Computed values

formula & symmetry & system & functional & result \\
\hline
V2S5 & P1 & - & DFT-r2SCAN & calculated band gap 0.00 eV \\
scandium niobium nitride (ScNb$_{2}$N$_{2}$) & R$\bar{3}$m, no. 166 & - & r2SCAN+D4 & volume 12.5 Å³ per atom \\
barium zinc orthosilicate & Pna2$_{1}$, no. 33 & - & r2SCAN, for one domain at 0 K & size of the longitudinal piezoelectric coefficient d along c 0.4 pC/N \\
manganese iron sulfide (MnFeS$_{2}$) & P$\bar{3}$m1, no. 164 & (01$\bar{1}$1) face & DFT-r2SCAN & ionization potential 4.85 eV \\